AM05 predicts that Rb2NbCl6 (Fm-3m) (on the lattice of Rb2NbBr6) has a Poisson's ratio (Hill average) of 0.212, a longitudinal speed of sound in a polycrystal of 1.690 km/s, a transverse speed of sound in a polycrystal of 1.022 km/s and an elastic Debye temperature of 104.2 K. GGA-PBEsol predicts that La2AgHg (Fm-3m) has a Poisson's ratio (Hill average) of 0.394, a longitudinal speed of sound in a polycrystal of 2.917 km/s, a transverse speed of sound in a polycrystal of 1.218 km/s and an elastic Debye temperature of 136.1 K. BEEF-vdW predicts that V3PdN (Pm-3m) has a Poisson's ratio (Hill average) of 0.309, a longitudinal speed of sound in a polycrystal of 6.914 km/s, a transverse speed of sound in a polycrystal of 3.634 km/s and an elastic Debye temperature of 524.0 K. HSE gives Cs2LiBiCl6 (Fm-3m) a Poisson's ratio (Hill average) of 0.296, a longitudinal speed of sound in a polycrystal of 2.914 km/s, a transverse speed of sound in a polycrystal of 1.569 km/s and an elastic Debye temperature of 167.3 K.